DFT results

- Sn3Si2GeN8 (Cm), at 10 GPa: vdW-DF-cx me* 0.30 m₀
- AuCl3 (gold trichloride) (P21/c), under biaxial strain of +1% in the (001) plane: r2SCAN+D3(BJ) me* 2.04 m₀
- Bi2Te3 (bismuth(III) telluride) (P-3m1), under biaxial strain of -1% in the (0001) plane: r2SCAN+D3(BJ) me* 0.14 m₀ [measured: unstrained Bi2Te3 (tetradymite, R-3m): electron mass = 0.58 m_e (density-of-states)]
- InSiO3 (P-31m), fixed InGeO3 cell: mTASK me* 0.33 m₀
- NbCa2N3 (C2/c), under biaxial strain of -1% in the (010) plane: r2SCAN meta-GGA me* 1.00 m₀
- ordered Mg0.5Hg0.5S (P3m1): SCAN+rVV10 me* 0.14 m₀
- PbV2O6 (lead(II) metavanadate) (P-31m): HSE06 hybrid DFT (remark: doubtful) me* 1.72 m₀
- Hg2Sn4S3Te3 (Pm): r2SCAN+rVV10 me* 0.17 m₀
- WTa2HfO10 (P4), under 10 GPa: r2SCAN meta-GGA me* 2.77 m₀
- CH4N2Se (P21212): HSE12s+SOC me* 1.18 m₀
- ZnHgCd2Te4 (Cm), +4.5% shear deformation between [001] and [010]: DFT (PBEsol) (remark: doubtful: the gap is so narrow that the bands may be inverted) me* 0.03 m₀
- Pb2ScBiO6 (Fm-3m), on the lattice of Ba2ScBiO6: r2SCAN meta-GGA me* 0.46 m₀
- C5H5NO3 (P-1): r2SCAN+D3(BJ) (remark: doubtful) me* 3.07 m₀
- Sb2SeS2, sheet, +1.5% biaxial strain in its plane: r2SCAN meta-GGA me* 0.23 m₀
- Mg2Pb2SSe3 (P3m1): MS1 me* 0.71 m₀
- palmierite-type Nb2Ba3O8, under biaxial strain of +0.5% in the (0001) plane: DFT (PBEsol) me* 0.43 m₀